We ran DFT-HSE06 on rutile SnO2 in P42/mnm (+0.75% biaxial strain in the (110) plane) and found that its calculated lowest direct band-gap energy E_dir is 2.275 eV. In the lab, unstrained SnO2 (rutile, P42/mnm) shows a band gap of 3.5 eV. We ran TPSS on a sheet of BiSb3Se2Te4 and found that its calculated lowest direct band-gap energy E_dir is 1.013 eV. When AlB3N2As2 in Pmm2 (under 6 GPa) is calculated with HSE06@PBE, the calculated lowest direct band-gap energy E_dir is 1.361 eV. When chalcopyrite CuGaSe2 (under 3 GPa) is calculated with DFT-r2SCAN, the calculated lowest direct band-gap energy E_dir is 0.749 eV. In experiments on CuGaSe2 (chalcopyrite, I-42d) at ambient pressure, the band gap is 1.7 eV (298 K). When GeSi2 in P3m1 (-1% [0001] uniaxial strain) is calculated with LDA (VWN), the calculated lowest direct band-gap energy E_dir is 1.006 eV. When Sc2HfO5 in Cmc21 (-3.6% [100] uniaxial strain) is calculated with DFT-PBEsol, the calculated lowest direct band-gap energy E_dir is 4.833 eV. We ran PBE+D3(BJ) on Mg2AsI in R3m (in the Mg2AsBr lattice) and found that its calculated lowest direct band-gap energy E_dir is 1.034 eV. When Ba2PbSnH8 in P4mm is calculated with HSE06@PBE, the calculated lowest direct band-gap energy E_dir is 0.594 eV. When Ga3AlB2N6 in Cm (at 10 GPa) is calculated with HSE06@PBE, the calculated lowest direct band-gap energy E_dir is 4.334 eV. We ran DFT-HSE06 on a sheet of PbSnO2 (+1.5% uniaxial strain along the shortest lattice vector, other dimensions fixed) and found that its calculated lowest direct band-gap energy E_dir is 3.335 eV. We ran revTPSS on KSn4P3O12 in R3c and found that its calculated lowest direct band-gap energy E_dir is 3.970 eV. We ran DFT-PBE on Ta2S5 in Pmmn (remark: doubtful: it relaxed to a cell whose proportions differ from the given one's by over 8%) and found that its calculated lowest direct band-gap energy E_dir is 1.049 eV. When GaAl2Sb3 in P3m1 (at 3 GPa) is calculated with HSE06@PBE, the calculated lowest direct band-gap energy E_dir is 1.378 eV. We ran PBE0 on zinc blende InP in F-43m and found that its calculated lowest direct band-gap energy E_dir is 2.007 eV. Experimentally, it has a band gap of 1.3 eV (sphalerite). When YNbO4 in P-4m2 is calculated with DFT-PBEsol, the calculated lowest direct band-gap energy E_dir is 2.138 eV. Measurements on YNbO4 (C2/c) find an optical gap of 4.4 eV (luminescence excitation spectrum). We ran HSE03 on wurtzite AlSb and found that its calculated lowest direct band-gap energy E_dir is 1.424 eV. When AlSb (zincblende, F-43m) is measured, the smallest direct gap is 2.4 eV.